Simulation summary

DFT-r2SCAN gives TiNb₅C₅ (space group Cm, monoclinic) a resistivity times mean free path of 18.9 10⁻¹⁶ Ω m², a resistivity times mean free path, along the best axis of 17.3 10⁻¹⁶ Ω m², a resistivity times mean free path, along the worst axis of 20.7 10⁻¹⁶ Ω m² and a spin polarisation of the current, negative for the minority spin of 0.00 %.
DFT-r2SCAN gives Fe₆Ga₂Al (space group C2/m, monoclinic) a resistivity times mean free path of 13.5 10⁻¹⁶ Ω m², a resistivity times mean free path, along the best axis of 11.4 10⁻¹⁶ Ω m², a resistivity times mean free path, along the worst axis of 19.0 10⁻¹⁶ Ω m² and a spin polarisation of the current, negative for the minority spin of 75 %.
DFT-r2SCAN predicts that CeFe₂GeC (space group Cmcm, orthorhombic) has a resistivity times mean free path of 180.7 10⁻¹⁶ Ω m², a resistivity times mean free path, along the best axis of 138.6 10⁻¹⁶ Ω m², a resistivity times mean free path, along the worst axis of 310.9 10⁻¹⁶ Ω m² and a spin polarisation of the current, negative for the minority spin of 0.00 %.
DFT-r2SCAN gives Ta₆RhAu (space group Pm3̄, cubic) a resistivity times mean free path of 17.1 10⁻¹⁶ Ω m², a resistivity times mean free path, along the best axis of 17.1 10⁻¹⁶ Ω m², a resistivity times mean free path, along the worst axis of 17.1 10⁻¹⁶ Ω m² and a spin polarisation of the current, negative for the minority spin of 0.00 %.
DFT-r2SCAN gives ZnAl₅O₈ (space group F4̄3m, cubic) a resistivity times mean free path of 33.4 10⁻¹⁶ Ω m², a resistivity times mean free path, along the best axis of 33.4 10⁻¹⁶ Ω m², a resistivity times mean free path, along the worst axis of 33.4 10⁻¹⁶ Ω m² and a spin polarisation of the current, negative for the minority spin of 0.00 %.
DFT-r2SCAN predicts that Hf₂TlC (space group P6₃/mmc, hexagonal) has a resistivity times mean free path of 21.0 10⁻¹⁶ Ω m², a resistivity times mean free path, along the best axis of 15.4 10⁻¹⁶ Ω m², a resistivity times mean free path, along the worst axis of 81.6 10⁻¹⁶ Ω m² and a spin polarisation of the current, negative for the minority spin of 0.00 %.
DFT-PBEsol gives CaAgSn (space group P6̄m2, hexagonal) a resistivity times mean free path of 33.1 10⁻¹⁶ Ω m², a resistivity times mean free path, along the best axis of 28.3 10⁻¹⁶ Ω m², a resistivity times mean free path, along the worst axis of 50.5 10⁻¹⁶ Ω m² and a spin polarisation of the current, negative for the minority spin of 0.00 %.
DFT-r2SCAN gives MAB phase Mn₂AlB₂ a resistivity times mean free path of 14.0 10⁻¹⁶ Ω m², a resistivity times mean free path, along the best axis of 13.0 10⁻¹⁶ Ω m², a resistivity times mean free path, along the worst axis of 16.1 10⁻¹⁶ Ω m² and a spin polarisation of the current, negative for the minority spin of 0.00 %.